compound  theory  remark  energy change on segregation from the lowest-energy site in bulk Ru (negative if energetically favourable) [eV]
Cu diffusion along the symmetric tilt grain boundary of hcp Ru with boundary plane (10$\bar{1}$2) and tilt axis [1$\bar{2}$10]  DFT-PBEsol  the same calculation in r2SCAN missed its lab check  -0.60